{"formula": "WVC", "sg": "Pna2₁", "xc": "PBE", "formation energy [eV per atom]": -0.4}
{"formula": "BeO", "sg": "P42/mnm", "case": "-2% biaxial strain in the (001) plane", "xc": "HSE06@PBE", "theoretical smallest direct gap [eV]": 9.316, "lab value": "unstrained BeO (P63mc): band gap = 10.6 eV"}
{"formula": "SnW₂MoS₈", "sg": "P3m1", "case": "uniaxial strain ∥ [112̄0]: -3%", "xc": "optB88-vdW", "theoretical bandgap [eV]": 0.0}
{"formula": "MnCo2", "sg": "P-3m1", "case": "at 7.5 GPa", "xc": "PBEsol", "DOS within ~0.2 eV of EF [states/eV per atom]": 1.476, "average electron speed at the Fermi level [10⁵ m/s]": 2.965}